DFT results

When a C atom (in C5H12AlO; bonded to 3 H and Al) of reacted AlMe2(OiPr) (split into C5H12AlO (on Ta) and H (on Ta)) on clean Ta(110) surface (coverage 0.81 per nm²) is calculated with r²SCAN on r²SCAN+rVV10 geometries (remark: other products may be lower; a charge-transfer final state, so the main line may lie higher), the Bader atomic charge q(C) in the core-hole final state, hole charge counted is -1.36 e and the extra electrons in the adsorbate's Bader volumes with the core hole relative to the ground state (overestimate of charge transfer) is 0.68.

We ran PBEsol ΔSCF on r²SCAN geometries on a Zn atom occupying an Al lattice site in cubic AlAs (charge -1, atom: Al with 4 As at 2.43 to 2.47 Å, 4.0 Å from the defect) (remark: such values missed their lab check, which had only other elements; one k-point can split like atoms by about 0.3 eV) and found that its binding-energy shift of the Al 2p photoemission peak from its position in the defect-free material is -0.35 eV.

We ran RPBE//rev-vdW-DF2 on the reaction ZrF* + H* → Zr* + HF* on Al-terminated D023-ZrAl3(110) (remark: this method puts whole depositions too far uphill) and found that its reaction energy for separately adsorbed reactants and products is 2.55 eV.

We ran LC-ωPBE-D3(BJ)/SMD//B3LYP-D4 on Si-N bond breaking by H2O (NH$_{3}$-assisted, aqueous, Si3N4 cluster model Si(NH$_{2}$)F$_{2}$-N(SiH$_{3}$)$_{2}$) (3 further explicit waters, etchant at 1 mol/L, associative path) (remark: this method missed its lab check) and found that its ΔG(separated reactants → reactant complex) at 25 °C is 30.5 kJ/mol, its Gibbs free energy change at 25 °C from the separated reactants to transition state 1 (Si-O bond-forming step) is 35.4 kJ/mol, its ΔG of the first intermediate (adduct) vs. separated reactants at 25 °C is 27.6 kJ/mol, its relative free energy at 25 °C of the adduct formed as the second intermediate, with the sum of the isolated reactants set to zero is -18.9 kJ/mol, its ΔG(TS3, H transfer) vs. separated reactants at 25 °C is -13.9 kJ/mol and its G(INT3, adduct) − G(separated reactants) at 25 °C is -18.9 kJ/mol.

When an additional Br atom in a-WSi$_{2}$ (in one cell, at the most stable site, with nearby atoms W 2.48, W 2.52, Si 2.81, Si 2.81 Å away, without zero-point energy) is calculated with PBEsol on rescaled r²SCAN geometries (remark: not checked against measurements; a site's energy may be too low, if the glass itself settled; a most stable site has a host atom moved to another place, and a lower one may have been missed; a learned potential made the glass), the E$_{sol}$ (most stable site, per atom, vs. Br$_{2}$ gas) is 1.03 eV.

We ran optB88-vdW//rev-vdW-DF2 on the elementary step Co(CH$_{2}$CHCH$_{2}$)(CO)$_{3}$* → Co(CH$_{2}$CHCH$_{2}$)(CO)$_{2}$* + CO* over the Co/Si termination of CoSi(100) after deposition of 20.5 Co atoms per nm² (1.56 nm² cell) (remark: the same calculation in rev-vdW-DF2 missed its lab check on clean surfaces' barriers; the barrier may be far too high, as the top wasn't joined to the reactant; no saddle, as the path falls straight to the products) and found that its maximum energy along the proposed reaction path, relative to the gas-phase reactant is -3.54 eV.

When an O atom (neighbours Zn at 1.92 Å (which has 4 O), Zn at 2.00 Å (5 O), In at 2.09 Å (5 O), Zn at 2.16 Å (6 O)) in amorphous In-Zn oxide (In:Zn = 1:1) (defect-free, quenched sample 6, 1 eV broadening, energy scale calibrated to ZnO's measured peak) is calculated with LAK with a full core hole on r²SCAN geometries (remark: such values missed their lab check; a learned potential made the glass), the O K-edge absorption onset at a cross section of 0.25 Mb is 532.08 eV, the O K-edge XAS centroid (528–548 eV) is 538.27 eV, the photon energy of the 1st of 2 absorption maxima at the oxygen K edge is 535.2 eV and the hν at the 2nd of 2 O K-edge absorption maxima is 537.6 eV.

When an In atom (bonded to 5 O; 3.74 Å from the defect) at an O vacancy holding one H (charge +1; as H on metal; the missing O was bonded to 1 In, 1 Ga and 1 Zn; nearest metals Zn at 1.8 Å, In at 2.0 Å, Ga at 2.5 Å, Ga at 3.3 Å and In at 3.7 Å) in amorphous phase of InGaZnO$_{4}$ (3 K/ps quench) is calculated with DFT-r2SCAN (remark: such values missed their lab check, which had only other elements; a learned potential made the glass), the ¹¹⁵In NMR quadrupolar coupling parameter C_Q is 113 MHz and the electric field gradient asymmetry parameter is 0.62.